Formula	Symmetry	Method	DMC correction to the cohesive energy [eV atom⁻¹]
benitoite-type ZrBaSi3O9	-	diffusion Monte Carlo on cohesion (with LDA's fixed nodes, against r2SCAN)	-0.02
Ca2Si5N8	Cc, No. 9	diffusion Monte Carlo on cohesion (with LDA's fixed nodes, against r2SCAN+rVV10)	-0.13
YF3	Pm-3m, No. 221	diffusion Monte Carlo on cohesion (with LDA's fixed nodes, against r2SCAN+rVV10)	0.07